First-principles data

We ran PBEsol on the (110) surface of CaC2-I in I4/mmm (16.2 Å film) and found that its surface energy is 0.4 J/m2.

When Al2 Ti1 (010) in Cmmm (6.0 Å thick layer) is calculated with MACE-MPA-0 (machine-learned potential), the surface energy is 1.7 J/m2.

We ran optB88-vdW on rutile MoO<sub>2</sub> (100) in P4<sub>2</sub>/mnm (9.3 Å thick layer) (remark: doubtful: it includes the strain energy of another functional's geometry) and found that its surface energy is 1.7 J/m2.

We ran PBE on Al1 Ge1 La1 (110) in I4<sub>1</sub>md (6.0 Å thick layer) (remark: doubtful: it includes the strain energy of another functional's geometry) and found that its surface energy is 0.9 J/m2.